Q: What does r2SCAN molecular dynamics give for the recoil ejection of W from the surface of clean W(110) surface after addition of 10.6 H/nm² (W kicked along the outward surface normal with 11.64 eV, bonded by 10 W-W and 3 W-H bonds, 1.06 Å beneath the topmost atom, 0.85 nm² supercell, T = 0 K, single trajectory)?
A: The magnetic moment within the W's atomic spheres (at 161.51 fs) is 4.38 μB, the magnetic moment within the W's atomic spheres (at 208.18 fs) is 4.49 μB and the magnetic moment within the W's atomic spheres (at 261.05 fs) is 4.54 μB.